Computed values

formula & space group & theory & magnetic moment [μB/atom] \\
\hline
TaMn2B & Fm-3m, no. 225 & r²SCAN & 0.50 \\